PBEsol on r2SCAN geometries run on Fe dissolved interstitially in low-k organosilicate glass (SiCOH) with two CH3 groups for every three Si, electron chemical potential at midgap (remark: not checked against measurements; the glass is a bond-switching model; a higher charge may be more stable; an electronic state is unsure) finished: charge state with the lowest formation energy = 1 e
PBEsol on r2SCAN geometries run on added Rh atom in a-GeO2, electron chemical potential at midgap (remark: not checked against measurements; a learned potential made the glass; this method may prefer other sites) finished: charge state with the lowest formation energy = 1 e